First-principles data

compound & case & functional & remark & ⁷¹Ga C_Q [MHz] & electric field gradient asymmetry parameter \\
\hline
amorphous indium gallium zinc oxide with an atomic ratio of In:Ga:Zn = 4:1:1 & Ga atom (bonded to 5 O at 1.88 to 2.07 Å), defect-free, quenched sample 1 & DFT-r2SCAN & such values missed their lab check; a learned potential made the glass; the sign means little, as η is near 1 & 8.6 & 0.99 \\